Formula	System	Theory	Remark	Harmonic frequency ω [1/cm]
α-cristobalite SiO2(101) with 4.9 single silanols per nm²	band of the Si-O stretch of OH bonded to Si (mixed with the bend of OH bonded to Si; motion of the slab's own bonds; the highest in wavenumber of 3 such; one mode per cell) at the reacting site after the step O-HfBr3* + H → O-HfBr2* + HBr (earlier: HfBr4 binds at O-H and loses Br as HBr), 1.6 nm² cell	rev-vdW-DF2	such values missed their lab check in r2SCAN+rVV10; the product may have lower forms	948